First-principles data

A substitutional nitrogen impurity complexed with a lattice vacancy in diamond-cubic germanium [Fd-3m, cubic] (at the measured lattice, charge 0, spin 1/2, about Cs symmetry, nucleus: Ge with 4 Ge at 2.45 to 2.47 Å, 2.47 Å from the atom with the most spin, mean of 2 alike) was studied in DD-PBE0 on HSE06 geometries (remark: probably depends on the cell's size; sensitive to the k-mesh; rough, as it's sensitive to the k-mesh; the isotropic part lacks core polarization), where its a_iso(⁷³Ge) equals -6.68 MHz and its b(⁷³Ge) (hyperfine tensor with A∥ = a + 2b) equals -2.11 MHz.